Computed values

According to LDA, tetragonal Hf5BN4 in I4/m, #87 (at 6 GPa) has a density of states within about 0.2 eV of the Fermi level of 0.254 states/eV per atom.